Computed values

La2InFeO6 [R-3] | DFT (PBEsol) | V/N 13.0 Å³/atom
Ga4Al2PAs5 [Cm], (100) plane strained biaxially by -1.5% | GFN1-xTB (tight binding) | V/N 22.5 Å³/atom
La3ScGe3 [P-6m2] | DFT-LDA | V/N 26.9 Å³/atom
BeZnO2 [Pmn21] | SevenNet-l3i5 (machine-learned potential) | V/N 9.3 Å³/atom
Ba3ZrSn2O9 [P4/mmm] | SevenNet-l3i5 (machine-learned potential) | V/N 14.9 Å³/atom
CdBeSeTe [P3m1] | PET-MAD-S 1.6 (machine-learned potential) | V/N 25.7 Å³/atom
MgHgCl4 [P-4m2], at 2 GPa | PBEsol+D3(BJ) | V/N 21.8 Å³/atom
Fe5Pt2Ni3 [P4/mmm], (001) plane strained biaxially by +0.5% | DFT (PBEsol) | V/N 12.0 Å³/atom